Calculated properties

compound  space group  case  method  result
CuNb6AsP  P-6  +2.4% biaxial strain parallel to (0001)  vdW-DF-cx  mean density of states in a window of roughly ±0.2 eV centred on E_F 0.891 states/eV per atom
CrV4  R-3m  -3% strain along the [0001] axis, no transverse cell relaxation  r2SCAN  mean density of states in a window of roughly ±0.2 eV centred on E_F 1.355 states/eV per atom; ΔE vs. the undeformed cell 10.61 meV per atom; uniaxial stress (+ tensile, − compressive) -8.651 GPa
AsSb5  Cm  -1.6% biaxial strain in the (001) plane  rev-vdW-DF2  mean density of states in a window of roughly ±0.2 eV centred on E_F 0.154 states/eV per atom; ΔE vs. the undeformed cell 2.238 meV per atom; average in-plane stress (tensile positive) -0.693 GPa
CdAu6  R-3  at the lattice parameters of Au6Ga  r2SCAN  mean density of states in a window of roughly ±0.2 eV centred on E_F 0.276 states/eV per atom
MnPt7  I4/mmm  +1% uniaxial strain along [110]  N12  mean density of states in a window of roughly ±0.2 eV centred on E_F 1.161 states/eV per atom; spin polarisation near the Fermi level 21.38 %; highest spin magnetic moment among all atomic sites 3.569 Bohr magnetons
Nb3RuC2N2  P3m1  at the lattice parameters of TaNb3C2N2  LDA  mean density of states in a window of roughly ±0.2 eV centred on E_F 0.465 states/eV per atom
In8Zn  I4/mmm  at 2 GPa  WC  mean density of states in a window of roughly ±0.2 eV centred on E_F 0.429 states/eV per atom
In3Zr  I4/mmm  -  OFR2  mean density of states in a window of roughly ±0.2 eV centred on E_F 0.350 states/eV per atom; average Fermi velocity 6.436 10⁵ m/s
Al3Co4Nb2  P-3m1  -  HSEsol  mean density of states in a window of roughly ±0.2 eV centred on E_F 0.288 states/eV per atom; spin polarisation near the Fermi level 32.60 %; highest spin magnetic moment among all atomic sites 1.805 Bohr magnetons
MnFeZn4  Immm  -  optPBE-vdW  mean density of states in a window of roughly ±0.2 eV centred on E_F 0.549 states/eV per atom; spin polarisation near the Fermi level -41.53 %; highest spin magnetic moment among all atomic sites 3.107 Bohr magnetons
Mo2ZnMgP4  P-3m1  -  AM05  mean density of states in a window of roughly ±0.2 eV centred on E_F 0.226 states/eV per atom
Au5Pt  P-62m  under uniaxial strain of -3% in the [1-100] direction  revTPSS  mean density of states in a window of roughly ±0.2 eV centred on E_F 0.328 states/eV per atom